DFT results

With rev-vdW-DF2, we obtain for SiH2(NEt2)2 adsorbed on bare TiN(100) (coverage 0.56 per nm², intact) a shortest Si_ads–N_surf bond distance of 1.77 angstrom.